rhombohedral CsPd₃ (R3̄, No. 148) was studied in r2SCAN meta-GGA, where its shear modulus equals 11 GPa and its Young's modulus equals 30 GPa. orthorhombic HfTi₂Al (Cmcm, No. 63) was studied in r2SCAN meta-GGA, where its volume equals 18 Å³ per atom. LuSc3Al8 (R3m) was studied in r²SCAN, from the Fermi surface, where its mean plasma frequency equals 4.01 eV. Within r2SCAN meta-GGA, Sr4RhSn2O10 (P21/c) (remark: the magnetic order is undecided) is found to have a largest atomic moment of 0.52 μB, a magnetisation of 0.05 T and a lead of parallel spins over the best other order of 0.0 meV per magnetic atom. The (210) surface of Mg4Sn11Te16 (P4/mmm) was studied in r²SCAN+rVV10, where its surface energy equals 0.4 J/m². Within r2SCAN meta-GGA, cubic Cs₂B₆H₆ (Fm3̄m, No. 225) is found to have a depth of the self-trapped hole's level of 1.26 eV and a hole self-trapping energy of 0.54 eV. Within derived from HSE06, and from the study of self-trapping (r²SCAN, with the carrier's self-interaction removed), monoclinic K₂C₂O₄·H₂O (C2/c, No. 15) is found to have a calculated band gap less the depth of the self-trapped hole's level of 1.97 eV. hexagonal YCo (P6₃/mmc, No. 194) was studied in r2SCAN meta-GGA, where its formation energy equals -0.1 eV per atom. A neutral O vacancy in Ca2PbZrO6 (R3) (O-rich) was studied in r2SCAN meta-GGA, where its formation energy equals 2.5 eV. Within r2SCAN meta-GGA, tetragonal LaScGeTe (P4₂/mmc, No. 131) is found to have a volume of 29 Å³ per atom. Within r²SCAN+U+rVV10, CaCo2Te3O8Cl2 (P21/c) is found to have a formation energy of -1.5 eV per atom. LiCa2InSi2 (Pnma) was studied in r2SCAN meta-GGA, where its magnetic moment equals 0.0 μB per atom.